{"formula": "(202̄1) FeTe₂V surface", "sg": "No. 164", "xc": "DFT (r2SCAN)", "remark": "perhaps lowered by a distortion", "surface energy σ [J m-2]": 0.48}
{"formula": "(112̄3) Pd₃S₂ surface", "sg": "No. 155", "xc": "RPBE", "surface energy σ [J m-2]": 0.39}
{"formula": "(312̄) GaGe₃Ni₄ surface", "sg": "No. 8", "case": "no spin", "xc": "DFT (r2SCAN)", "surface energy σ [J m-2]": 1.48}
{"formula": "Ta11MoSi24", "sg": "C2", "case": "(11-1) surface", "xc": "DFT (r2SCAN)", "surface energy σ [J m-2]": 2.14}
{"formula": "(121) GaO₆Sr₂Ta surface", "sg": "No. 87", "xc": "r2SCAN+rVV10", "surface energy σ [J m-2]": 1.60}
{"formula": "(010) LaO₆RuSrZn surface", "sg": "No. 4", "xc": "DFT (r2SCAN)", "remark": "may be polar", "surface energy σ [J m-2]": 1.29}
{"formula": "Sr2MgTeO6", "sg": "C2/m", "case": "(110) surface", "xc": "r2SCAN+rVV10", "remark": "may be polar", "surface energy σ [J m-2]": 2.28}
{"formula": "Eu3Ge5", "sg": "P-62m", "case": "(11-21) surface", "xc": "DFT (r2SCAN)", "surface energy σ [J m-2]": 0.70}